At the LDA level, SnGe3RuP4 (P1) (remark: doubtful: it includes the strain energy of another functional's geometry) shows an alloy formation enthalpy from the P1 parent compounds Ge4RuP4 and Sn4RuP4 of 30.37 meV per atom.